Computed values

In₆WO₁₂ (indium tungsten oxide) (space group No. 148), electron transport; r2SCAN + SOC; Seebeck coefficient α for a doping density of 1e+18/cm³ at 900 K -471 uV/K; Seebeck coefficient α for a doping density of 1e+19/cm³ at 900 K -277 uV/K; Seebeck coefficient α for a doping density of 1e+20/cm³ at 900 K -108 uV/K
CuBa₂O₂F (space group No. 166), electron transport; HSE06 + SOC; Seebeck coefficient α for a doping density of 1e+18/cm³ at 900 K -762 uV/K; Seebeck coefficient α for a doping density of 1e+19/cm³ at 900 K -564 uV/K; Seebeck coefficient α for a doping density of 1e+20/cm³ at 900 K -367 uV/K; Seebeck coefficient α for a doping density of 1e+21/cm³ at 900 K -177 uV/K
Ba₂CdUO₆ (barium cadmium uranium oxide) (space group No. 225), holes; r2SCAN + SOC; Seebeck coefficient α for a doping density of 1e+18/cm³ at 900 K 783 uV/K; Seebeck coefficient α for a doping density of 1e+19/cm³ at 900 K 585 uV/K; Seebeck coefficient α for a doping density of 1e+20/cm³ at 900 K 387 uV/K; Seebeck coefficient α for a doping density of 1e+21/cm³ at 900 K 193 uV/K
Ti₂Pt₂GaSb (titanium platinum gallium antimonide) (space group No. 122), electron transport; r2SCAN + SOC (remark: The undoped crystal's own electrons and holes change the coefficient by 10 μV/K or more up to 10¹⁹ per cm³ at 900 K, and the second set's often at heavier doping and lower temperature too. Those values hang on the gap, and on giving electrons and holes the same relaxation time. HSE06 gives these bands a gap of 1.34 eV); Seebeck coefficient α for a doping density of 1e+18/cm³ at 900 K -166 uV/K; Seebeck coefficient α for a doping density of 1e+19/cm³ at 900 K -457 uV/K; Seebeck coefficient α for a doping density of 1e+20/cm³ at 900 K -345 uV/K; Seebeck coefficient α for a doping density of 1e+21/cm³ at 900 K -170 uV/K
Sr₅Ca₃Si₄ (strontium calcium silicide) (space group No. 6), electron transport; r2SCAN + SOC (remark: The undoped crystal's own electrons and holes change the coefficient by 10 μV/K or more up to 10¹⁹ per cm³ at 900 K, and the second set's often at heavier doping and lower temperature too. Those values hang on the gap, and on giving electrons and holes the same relaxation time. r2SCAN usually makes a gap too narrow. HSE06 gives these bands a gap of 0.84 eV); Seebeck coefficient α for a doping density of 1e+18/cm³ at 900 K -317 uV/K; Seebeck coefficient α for a doping density of 1e+19/cm³ at 900 K -323 uV/K; Seebeck coefficient α for a doping density of 1e+20/cm³ at 900 K -173 uV/K; Seebeck coefficient α for a doping density of 1e+21/cm³ at 900 K -93 uV/K
AlSb (aluminum antimonide) (space group No. 136), holes; r2SCAN + SOC (remark: The undoped crystal's own electrons and holes change the coefficient by 10 μV/K or more up to 10¹⁸ per cm³ at 900 K, and the second set's often at heavier doping and lower temperature too. Those values hang on the gap, and on giving electrons and holes the same relaxation time. r2SCAN usually makes a gap too narrow. HSE06 gives these bands a gap of 1.12 eV); Seebeck coefficient α for a doping density of 1e+18/cm³ at 900 K 529 uV/K; Seebeck coefficient α for a doping density of 1e+19/cm³ at 900 K 396 uV/K; Seebeck coefficient α for a doping density of 1e+20/cm³ at 900 K 215 uV/K; Seebeck coefficient α for a doping density of 1e+21/cm³ at 900 K 88 uV/K
CsNa₂Cl₃·2H₂O (space group No. 15), holes; r2SCAN + SOC; Seebeck coefficient α for a doping density of 1e+18/cm³ at 900 K 780 uV/K; Seebeck coefficient α for a doping density of 1e+19/cm³ at 900 K 582 uV/K; Seebeck coefficient α for a doping density of 1e+20/cm³ at 900 K 383 uV/K; Seebeck coefficient α for a doping density of 1e+21/cm³ at 900 K 179 uV/K
Ag₂InAlO₄ (silver indium aluminum oxide) (space group No. 164), electron transport; r2SCAN + SOC (remark: The undoped crystal's own electrons and holes change the coefficient by 10 μV/K or more up to 10¹⁸ per cm³ at 900 K, and the second set's often at heavier doping and lower temperature too. Those values hang on the gap, and on giving electrons and holes the same relaxation time. r2SCAN usually makes a gap too narrow. HSE06 gives these bands a gap of 2.03 eV); Seebeck coefficient α for a doping density of 1e+18/cm³ at 900 K -499 uV/K; Seebeck coefficient α for a doping density of 1e+19/cm³ at 900 K -323 uV/K; Seebeck coefficient α for a doping density of 1e+20/cm³ at 900 K -143 uV/K